First-principles data

We ran r2SCAN+U on CaMnIn₄O₈ (calcium manganese indium oxide) [R3m] and found that its plasma frequency ω_p is 0.58 eV, its root mean square (RMS) electron velocity on the Fermi surface is 2.02 ×10⁵ m/s, its ρλ is 457 ×10⁻¹⁶ Ω m², its lowest Drude plasma frequency is 0.56 eV, its largest principal value of ω_p is 0.61 eV and its ρ_0λ along the best axis is 381 ×10⁻¹⁶ Ω m².